Relaxed structures from a DFT study of the reaction MoO2Br2* → MoO2Br* + Br* on Mo(321) precovered with 10.8 O per nm²

They can include metastable forms and reference structures, such as a clean host or a free molecule. Learned potentials proposed many of the starting structures, and made any amorphous part.

A slab (Mo66O12), relaxed in rev-vdW-DF2 with the first 30 atoms held:
78
Lattice="9.9571 0 0 -1.9914 11.1768 0 0 0 25" pbc="T T F"
Mo 0 0 6
Mo 7.966 1.863 6
Mo 5.974 3.726 6
Mo 3.983 5.588 6
Mo 1.991 7.451 6
Mo 0 9.314 6
Mo 2.987 0.532 6.841
Mo 0.996 2.395 6.841
Mo 8.961 4.258 6.841
Mo 6.97 6.121 6.841
Mo 4.978 7.983 6.841
Mo 2.987 9.846 6.841
Mo 5.974 1.065 7.683
Mo 3.983 2.927 7.683
Mo 1.991 4.79 7.683
Mo 0 6.653 7.683
Mo 7.966 8.516 7.683
Mo 5.974 10.379 7.683
Mo 8.961 1.597 8.525
Mo 6.97 3.46 8.525
Mo 4.978 5.322 8.525
Mo 2.987 7.185 8.525
Mo 0.996 9.048 8.525
Mo -0.996 10.911 8.525
Mo 3.983 0.266 9.366
Mo 1.991 2.129 9.366
Mo 0 3.992 9.366
Mo 7.966 5.854 9.366
Mo 5.974 7.717 9.366
Mo 3.983 9.58 9.366
Mo 6.951 0.809 10.202
Mo 4.974 2.672 10.206
Mo 3.012 4.521 10.198
Mo 1.025 6.383 10.203
Mo -0.973 8.247 10.187
Mo 6.955 10.105 10.2
Mo -0.01 1.318 11.043
Mo 4.021 6.928 11.045
Mo 7.963 3.173 11.055
Mo 5.972 5.046 11.068
Mo 2.033 8.782 11.089
Mo 0.004 10.649 11.069
Mo 4.963 0.048 11.91
Mo 2.958 1.881 11.91
Mo 0.978 3.71 11.9
Mo -0.988 5.582 11.906
Mo 6.977 7.462 11.91
Mo 4.972 9.359 11.961
Mo 7.952 0.514 12.748
Mo 2.106 6.043 12.712
Mo 0.077 7.961 12.698
Mo 8.024 9.818 12.711
Mo 5.961 2.44 12.791
Mo 4.024 4.264 12.775
Mo 0.89 1.144 13.61
Mo 8.834 3 13.629
Mo 6.975 4.91 13.575
Mo 5.026 6.77 13.564
Mo 3.007 8.548 13.568
Mo 0.961 10.477 13.625
O 1.277 7.116 14.244
O -0.688 9.061 14.225
O 7.233 10.956 14.238
O 7.186 1.649 14.278
Mo 1.809 3.533 14.261
Mo -0.15 5.606 14.304
Mo 7.823 7.489 14.431
Mo 5.734 0.017 14.486
Mo 3.7 1.768 14.577
Mo 5.876 9.448 14.653
O 2.214 0.527 15.048
O 0.3 2.464 15.036
O 8.395 4.407 15.011
O 6.364 6.204 14.977
O 2.377 9.81 14.994
O 4.933 1.375 15.842
O 7.059 8.56 15.83
O 4.921 10.379 15.9
